First-principles data

1. Al4Sb2Te2Se [No. 36]: r²SCAN+rVV10 crystallographic density Dx 4.20 g/cm^3, formation energy with respect to competing phases 26 meV per atom, energy of cohesion 3.59 eV atom⁻¹
2. Zr8Si7Te9 [P-4m2]: r²SCAN+rVV10 mean atomic volume 23.0 Å³ per atom
3. Zr3O [R-3c]: DFT (r2SCAN) magnetic moment per atom 0.00 Bohr magnetons per atom
4. 4H-GaAs [P63mc]: DFT (r2SCAN) formation energy -0.45 eV atom⁻¹ [lab value: GaAs (F-43m): formation enthalpy -17 kcal/mol, or -0.369 eV/atom (298 K)]
5. Ni13MnO14 [No. 2]: r²SCAN+U formation energy -1.28 eV atom⁻¹
6. magnesium tin nitride [No. 141]: r²SCAN+rVV10 G-modulus 138 GPa, elastic modulus (E) 329 GPa
7. La2SiO [No. 166]: DFT (r2SCAN) calculated electronic band gap 0.00 eV
8. Sr2Ni2SiP [No. 36]: DFT (r2SCAN) mean atomic volume 21.2 Å³ per atom
9. BeAl2SiN4 [No. 20]: DFT (r2SCAN) formation energy -1.46 eV atom⁻¹
10. Ir2Al2Si [P-3m1]: DFT (r2SCAN) calculated electronic band gap 0.00 eV
11. iron oxyfluoride [No. 55]: r²SCAN+U largest local moment 3.88 Bohr magnetons, magnetic polarization J 0.00 T, energy by which FM order is favored over the best competing order -218 meV per magnetic atom [lab value: FeOF (tetragonal, P42/mnm): ordered moment 4.8 μB (for Fe, neutron diffraction)]
12. B3Se2S [No. 12]: hybrid DFT (HSE06) magnetic moment per atom 0.00 Bohr magnetons per atom
13. Sc5Th2Zr3C4N6(100) [No. 8]: DFT (r2SCAN) E_surf 0.63 J m-2
14. B3S3Cl3 [P63/m], (10-11) surface: r²SCAN+rVV10 E_surf 0.09 J m-2
15. SrCaEr6Ir14Si14 [No. 99]: DFT (r2SCAN) G-modulus 86 GPa, elastic modulus (E) 205 GPa
16. Mn2CoAs3(01-12) [No. 166]: DFT (r2SCAN) E_surf 0.93 J m-2
17. TiBe3 [No. 166]: r²SCAN+rVV10 bulk modulus B0 130 GPa
18. Ti4Au6N3 [No. 123]: DFT (r2SCAN) mean atomic volume 14.5 Å³ per atom
19. Li3BiZn2O6 [No. 70]: r²SCAN+rVV10 mean atomic volume 9.9 Å³ per atom
20. Fe3CoAl4 [No. 123]: DFT (r2SCAN) crystallographic density Dx 5.68 g/cm^3, formation energy with respect to competing phases 23 meV per atom, energy of cohesion 4.43 eV atom⁻¹, DOS at the Fermi level 0.24 per eV per atom
21. KBiO2 [No. 15]: DFT (r2SCAN) crystallographic density Dx 6.08 g/cm^3, formation energy with respect to competing phases -42 meV per atom, energy of cohesion 3.70 eV atom⁻¹
22. AsPO5 [No. 15]: the study of doping limits (r²SCAN+rVV10, against HSE06's band edges) p-type doping limit above the VBM 1.23 eV, n-type dopability limit below the conduction-band minimum (CBM) -0.70 eV
23. TaSbO4F2 [P32]: DFT (r2SCAN) magnetic moment per atom 0.00 Bohr magnetons per atom
24. Zr7Sn15TaTcO48(10-1) [No. 1]: DFT (r2SCAN) E_surf 1.16 J m-2